Computed values

Compound & Theory & Remark & Result \\
\hline
GaP(110) (F$\bar{4}$3m)/Y$_{2}$MoO$_{6}$(100) (C2/c) heterojunction, fit 2 & r2SCAN+rVV10 with HSE06 band edges & - & valence band step from Y$_{2}$MoO$_{6}$ to GaP 1.33 eV; conduction band step from Y$_{2}$MoO$_{6}$ to GaP 0.209 eV \\
TiSe$_{2}$(0001) (P$\bar{3}$m1) grown on Cu$_{2}$GeS$_{3}$(010) (Cc) & r2SCAN+rVV10 & - & closest atomic contact across the interface 2.88 angstrom; interface dipole potential 0.520 eV \\
SrWO$_{4}$(001) (I4$_{1}$/a)/AlGa$_{3}$N$_{4}$(010) (Cm) [wurtzite (11-20)] heterojunction & r2SCAN+rVV10 with HSE06 band edges & - & valence band step from AlGa$_{3}$N$_{4}$ to SrWO$_{4}$ -1.87 eV; conduction band step from AlGa$_{3}$N$_{4}$ to SrWO$_{4}$ 0.343 eV \\
InSe on Mo0.5W0.5S2 & r2SCAN+rVV10 with HSE06 band edges & this method failed a lab check: barrier for holes & valence band step from InSe to Mo$_{0.5}$W$_{0.5}$S$_{2}$ 0.368 eV \\
ZnGeP$_{2}$(110) (I$\bar{4}$2d)/CuCl(110) (F$\bar{4}$3m) heterojunction & r2SCAN+rVV10 with HSE06 band edges & - & valence band step from CuCl to ZnGeP$_{2}$ 0.280 eV; conduction band step from CuCl to ZnGeP$_{2}$ -0.216 eV \\
IrSi(011) (Pnma) grown on BeO(10$\bar{1}$0) (P6$_{3}$mc) & r2SCAN+rVV10 & this method failed a lab check: work of separation & work of separation per unit area 0.887 J m⁻² \\
a-ZrO$_{2}$ with an AuBe metal gate & DFT (r2SCAN) & a learned potential made the glass; this method failed a lab check: effective work function on HfO₂ & effective work function 3.96 eV \\
P-3m1 MgI2(0001) on P21 Te2O5(001) & r2SCAN+rVV10 & - & work of separation per unit area 0.184 J m⁻²; closest atomic contact across the interface 3.29 angstrom; interface dipole potential -0.202 eV \\